DFT results

| compound | case | method | remark | gallium 2p core-level binding energy minus its mean value in the film without defects [eV] |
|---|---|---|---|---|
| amorphous InGaO_x (In/Ga = 1/1) | Ga atom (neighbours O at 1.82, 1.87, 1.93 and 2.33 Å; H at 1.55 Å; nearest metal Ga at 3.01 Å; 1.55 Å from the defect) at interstitial H (charge -1; as H on metal; nearest metals Ga at 1.5 Å, Ga at 1.7 Å, Ga at 2.9 Å, In at 3.0 Å and In at 3.3 Å) | LAK ΔSCF on r2SCAN geometries | not checked against measurements; a learned potential made the glass; usually not the lowest form at this charge; without the cell's charged background, about 0.2 eV higher per unit of positive charge | -0.61 |